Computed values

baddeleyite-type hafnium oxide, C(O) defect, O site surrounded by 3 Hf atoms averaging 2.08 Å away, m_tot(q = +5) = 1 μB, m_tot(q = +4) = 0 μB by HISS (remark: it has rearranged away from the named sites; one charge is never the lowest (negative U); other motions may carry the capture; one vibration describes it poorly; such barriers missed their lab check, and real ones can be far lower) -> nonradiative electron capture barrier in the Marcus approximation, charge state +5 before capture 0.21 eV